{"formula": "P4S13", "sg": "P1", "xc": "r²SCAN+D4", "lowest optical vibration at Γ [cm⁻¹]": 36, "highest vibration at Γ, without the longitudinal shift [cm⁻¹]": 716}